DFT results

- SiOCH, modeled as methylated amorphous SiO$_2$ with 2.8 Si-CH$_3$ and 1.4 OH per nm², bis(N,N'-diisopropylacetamidinato)manganese adsorbed, 1.45 nm² cell: r2SCAN+rVV10 (remark: one patch of a glass that a learned potential made; the slab may have a lower form) nearest-neighbor distance from the molecule's N to surface H 1.75 Å, sum of the Bader net atomic charges over the adsorbed molecule 0.07 e
- O-terminated TiN(111) with 1 ML O on the sites of the next N layer and H on 1/3 of the O atoms, tetrakis(ethylmethylamido)hafnium adsorbed, 1.62 nm² cell: r2SCAN+rVV10 nearest-neighbor distance from the molecule's N to surface H 1.81 Å, maximum relative elongation of the molecule's Hf–N bonds on adsorption 3 %, sum of the Bader net atomic charges over the adsorbed molecule 0.10 e
- a-Si$_3$N$_4$ slab terminated by NH$_2$ (4.3 nm⁻²) and NH (4.3 nm⁻²), tetrakis(dimethylamido)hafnium adsorbed on a full inhibitor layer of phenol (bound by phenol → C6H5O* + H*; 1.7 per nm²), less one molecule per cell,, 1.16 nm² cell: r2SCAN+rVV10 (remark: one patch of a glass that a learned potential made; the slab has a lower form) nearest-neighbor distance from the molecule's N to surface H 2.07 Å, nearest-neighbor distance from the molecule's Hf to surface N 2.59 Å, vertical position of the precursor's Hf atom relative to the topmost non-hydrogen atom of the unperturbed layer, positive above -1.1 Å, sum of the Bader net atomic charges over the adsorbed molecule -0.01 e
- hydroxylated rutile SnO$_2$(110) carrying 4.7 terminal OH per nm² and 4.7 bridging OH per nm², tetrakis(dimethylamido)hafnium adsorbed on a full inhibitor layer of (dimethylamino)trimethylsilane (bound by SiMe3(NMe2) + H* → SiC3H9* + C2H7N; 2.3 per nm²), less one molecule per cell,, 1.29 nm² cell: r2SCAN+rVV10 (remark: sensitive to the slab's thickness) nearest-neighbor distance from the molecule's N to surface H 1.83 Å, vertical position of the precursor's Hf atom relative to the topmost non-hydrogen atom of the unperturbed layer, positive above 1.4 Å, sum of the Bader net atomic charges over the adsorbed molecule 0.12 e